PET-MAD-S 1.6+D3(BJ) (machine-learned potential) run on AtIBr2 (Cmc21) (remark: doubtful: it relaxed to a cell whose proportions differ from the given one's by over 8%; without LO-TO splitting) finished: top zone-centre optical mode = 213 cm^-1
PET-OMat-S (machine-learned potential) run on vanadium titanium tantalum germanide (VTiTaGe3) (Imm2, orthorhombic) (remark: without LO-TO splitting) finished: top zone-centre optical mode = 287 cm^-1
MACE-MPA-0 (machine-learned potential) run on GdAgS2 (R-3m) (remark: without LO-TO splitting) finished: top zone-centre optical mode = 256 cm^-1
PBEsol run on BaMoSe3 (Pm-3m) (remark: without LO-TO splitting) finished: top zone-centre optical mode = 224 cm^-1
vdW-DF run on LaHI2 (P63/mmc, hexagonal) (remark: without LO-TO splitting) finished: top zone-centre optical mode = 798 cm^-1
SevenNet-0 (machine-learned potential) run on intermetallic EuMg5Ga2 (Immm, orthorhombic) (remark: without LO-TO splitting) finished: top zone-centre optical mode = 223 cm^-1
HSE06 run on Cu5PtNi2 (I4/mmm) (remark: without LO-TO splitting) finished: top zone-centre optical mode = 256 cm^-1
MACE-MPA-0 (machine-learned potential) run on Zr6GaAl (P-6m2) (remark: without LO-TO splitting) finished: top zone-centre optical mode = 223 cm^-1
PBEsol run on intermetallic Ru3PtAl4 (Pmmm, orthorhombic) (remark: without LO-TO splitting) finished: top zone-centre optical mode = 355 cm^-1
PBEsol run on Cd3SbI3 (Pm, monoclinic) (remark: without LO-TO splitting) finished: top zone-centre optical mode = 200 cm^-1
r2SCAN+D3(BJ) run on C8H8BrNO2 (P21, monoclinic), at 4 GPa (remark: without LO-TO splitting) finished: top zone-centre optical mode = 3622 cm^-1
Stillinger-Weber (force field) run on Cd2HgS2Se (P3m1, trigonal) (remark: without LO-TO splitting) finished: top zone-centre optical mode = 369 cm^-1
PBEsol run on intermetallic LaAu4Zn3 (P4/mmm, tetragonal) (remark: without LO-TO splitting) finished: top zone-centre optical mode = 228 cm^-1
PBEsol run on sodium gallium telluride (Na3GaTe4) (I-42m, tetragonal) (remark: without LO-TO splitting) finished: top zone-centre optical mode = 213 cm^-1
PBEsol run on intermetallic VCu3 (Pm-3m, cubic) (remark: without LO-TO splitting) finished: top zone-centre optical mode = 259 cm^-1
MACE-MPA-0 (machine-learned potential) run on Al2Cr5CN2 (R-3m, rhombohedral) (remark: not the ground state; without LO-TO splitting) finished: top zone-centre optical mode = 529 cm^-1
PET-OMat-S (machine-learned potential) run on InHgPSe (R3m, rhombohedral) (remark: without LO-TO splitting) finished: top zone-centre optical mode = 285 cm^-1
PBEsol run on Hf6Sb2As (P-62m) (remark: without LO-TO splitting) finished: top zone-centre optical mode = 277 cm^-1
SevenNet-l3i5 (machine-learned potential) run on Pb4SnCGe4 (I-4m2, tetragonal) (remark: without LO-TO splitting) finished: top zone-centre optical mode = 388 cm^-1
MACE-MPA-0 (machine-learned potential) run on SrCaSn4O10 (P1) (remark: without LO-TO splitting) finished: top zone-centre optical mode = 662 cm^-1
PET-OMat-S (machine-learned potential) run on Cu3NiSe2S2 (Cmm2) (remark: without LO-TO splitting) finished: top zone-centre optical mode = 304 cm^-1
PBEsol run on intermetallic InLaAu2Zn2 (C2/m, monoclinic) (remark: doubtful: it relaxed to a cell whose proportions differ from the given one's by over 8%; without LO-TO splitting) finished: top zone-centre optical mode = 173 cm^-1
PET-OMat-S (machine-learned potential) run on intermetallic Ti3Ag2 (I4/mmm, tetragonal) (remark: without LO-TO splitting) finished: top zone-centre optical mode = 268 cm^-1
PBEsol run on Ga2NSb (P3m1, trigonal), at 15 GPa (remark: without LO-TO splitting) finished: top zone-centre optical mode = 626 cm^-1